Simulation summary

Cu1 Na3 O12 Ta4 [P-4m2] was studied in DFT-r2SCAN, where its volume equals 11.4 Å³ per atom. I41/amd ScVO4(101) on Fm-3m Na2Se(110) was studied in r2SCAN+rVV10 with HSE06 band edges, where its valence offset (film less substrate) equals -2.25 eV and its conduction offset (film less substrate) equals -1.06 eV. germanium (110) with a β-W (110) overlayer, lattice match 2 was studied in r2SCAN+rVV10 (remark: this method failed a lab check: work of separation), where its work of separation equals 3.92 J/m². Within DFT-r2SCAN, Be1 Ca2 N2 [I4/mmm] is found to have a net moment of 0.00 μB per atom. Zr3Ta2SiB8 [P-6m2] (partner: Cu(111)) was studied in r2SCAN+rVV10, where its work of adhesion to Cu(111) by r2SCAN+rVV10 equals 4.49 J/m². the palladium (111)–ML gallium(II) sulfide interface was studied in r2SCAN+rVV10 with HSE06 band edges (remark: this method failed a lab check: a barrier's change between two contacts, against spectra), where its electron barrier equals 1.15 eV and its hole barrier equals 2.13 eV. a film of osmium (10-10) on silicon carbide (110) [F-43m] was studied in r2SCAN+rVV10 with HSE06 band edges (remark: this method failed a lab check: a barrier's change between two metals on one substrate), where its electron barrier equals 0.761 eV and its hole barrier equals 1.46 eV. Within r2SCAN+rVV10, strontium orthotitanate (001) with a calcium sulfide (100) overlayer, lattice match 2 is found to have a work of separation of 0.476 J/m², a shortest distance across of 2.27 Å and an interface dipole of 0.795 eV. Within r2SCAN+rVV10, the ruthenium (10-11)–ML platinum ditelluride interface (remark: the sheet didn't stay whole) is found to have a unrelaxed work of separation of 2.01 J/m², a spacing of 2.23 Å, a work function of the contact of 5.12 eV and a change of vacuum level on adding the sheet of -0.407 eV. Within r2SCAN+rVV10, potassium iodide (100) with a ruthenium aluminide (111) overlayer, lattice match 2 is found to have a shortest distance across of 2.78 Å and an interface dipole of 1.91 eV. Hf3Pt on amorphous HfO2 was studied in DFT-r2SCAN (remark: a learned potential made the glass), where its work function of the parted electrode equals 3.51 eV and its unrelaxed work of separation equals 3.60 J/m². ε-niobium nitride was studied in DFT-r2SCAN, where its net moment equals 0.00 μB per atom. Within r2SCAN+rVV10 with HSE06 band edges, a film of indium (001) on calcium metaantimonate (10-12) (remark: this method failed a lab check: a barrier's change between two metals on one substrate) is found to have an electron barrier of 0.498 eV and a hole barrier of 4.31 eV. Within r2SCAN+rVV10, diplatinum silicide (101) with a tungsten carbide (10-10) overlayer is found to have a work of separation of 3.16 J/m², a shortest distance across of 2.08 Å and a contact potential of 0.363 eV. P6/mmm NdGa2(0001) on F-43m AlSb(111)B, fit 3 was studied in r2SCAN+rVV10, where its shortest distance across equals 3.17 Å and its interface dipole equals -1.98 eV. Within r2SCAN+rVV10 with HSE06 band edges, R-3c AlF3(10-11) on R-3c Ga2O3(0001) is found to have a valence offset (film less substrate) of -2.50 eV and a conduction offset (film less substrate) of 3.61 eV.